First-principles data

RbTlRuF6 in F-43m / DFT-r2SCAN / mean atomic volume: 17.3 Å³/atom
LiCe2OsO6 in P21/c / DFT-PBEsol / magnetic moment per atom: 0.10 μB/atom
RbBeP in P63/mmc / DFT-r2SCAN / G_Hill: 35.61 GPa / isotropic Young's modulus in the Voigt–Reuss–Hill (VRH) scheme: 85.18 GPa / C11: 126.3 GPa / C12: 27.55 GPa / C13: 8.53 GPa
HfSiO4 in I41/amd, under uniaxial strain of -0.5% in the [001] direction / DFT-HSE06 / elastic strain energy: 0.387 meV/atom / uniaxial tensile stress (negative in compression): -2.141 GPa
InAl4P4As in Imm2 / GFN1-xTB (tight binding) / θD^el: 363.1 K
YFeCd5 in P4/mmm, +1.6% biaxial strain in the (110) plane / MGGAC (remark: not the ground state) / electronic DOS in a window of about ±0.4 eV centered on the Fermi energy: 0.641 states/eV per atom / largest atomic spin magnetic moment: 2.915 Bohr magnetons
Rb2CuBr7 in I4/mmm / DFT-HSE06 / theoretical band gap Eg: 1.31 eV
Hf2TaS5Te in P3m1 / r2SCAN+D3(BJ) / electronic DOS in a window of about ±0.2 eV centered on the Fermi energy: 0.346 states/eV per atom
Co7Ge in Fm-3m / WC / electronic DOS in a window of about ±0.2 eV centered on the Fermi energy: 1.345 states/eV per atom / degree of spin polarisation around EF: -69.53 % / largest atomic spin magnetic moment: 1.672 Bohr magnetons
AgInSeTe in R3m, -1.2% biaxial strain in the (0001) plane / DFT-r2SCAN / ε⊥ (normal to the (0001) plane): 1.222 %
Sc3FeO6 in Cmc21, FM / DFT-HSE06 / magnetic moment per atom: 0.50 μB/atom
RbKH2I4 in I422, under uniaxial strain of +1.5% in the [100] direction / DFT-HSE06 / unit cell dimension c: 27.24 Å / crystallographic density Dx: 3.461 g/cm³ / avg. NN distance rNN: 2.374 Å / shortest bond length from K to its first coordination sphere: 3.740 Å / largest K–ligand distance in the first coordination shell: 3.842 Å / mean ε_trans: -0.498 %
FeRh4CuGa2 in P4/mmm / PBEsol+DMFT / maximum dynamically screened moment of a d shell in the paramagnetic state: 2.985 Bohr magnetons / max. instantaneous d moment: 3.117 Bohr magnetons
ErNiO3 in Pnma / PBE+U / unit-cell edge length a: 5.636 Å / b-axis lattice constant: 7.395 Å / unit cell dimension c: 5.170 Å
Ag3CuRu2 in Amm2, biaxial ε∥ = -1.5%, (001) plane / DFT-r2SCAN / mean atomic volume: 15.3 Å³/atom
Sr2Pt3LiSb4 in P-4m2 / mBEEF (remark: doubtful: it includes the strain energy of another functional's geometry) / enthalpy of formation: -0.95 eV/atom
MgSn2Se3 in C2/c / MACE-MPA-0 (machine-learned potential) / bulk modulus K: 47 GPa
SrAlB2O6 in R-3 / DFT-PBEsol / electronic DOS in a window of about ±0.2 eV centered on the Fermi energy: 0.971 states/eV per atom
CoCu4In3 in P3m1 / DFT-r2SCAN / mean atomic volume: 16.3 Å³/atom
Al6Si5 in R-3c, under 5 GPa pressure / DFT-r2SCAN / directional harmonic mean hole mass ⟨1/mh*⟩⁻¹: 0.358 m₀
Sc6Zn6In2Sn in C2/m / DFT-PBEsol / enthalpy of formation: -0.45 eV/atom
Hf2TiIrO8 in C2/m, biaxial ε∥ = -4.5%, (001) plane / DFT-PBEsol / mean atomic volume: 11.1 Å³/atom
Pb2CdSnS4 in Pmm2 / TASK (remark: doubtful: the gap is so narrow that the bands may be inverted) / directional harmonic mean hole mass ⟨1/mh*⟩⁻¹: 0.104 m₀
Mg3Au2Zn in Cmmm, -3% uniaxial strain along [010], other dimensions held / DFT-PBEsol / elastic strain energy: 7.359 meV/atom / uniaxial tensile stress (negative in compression): -4.543 GPa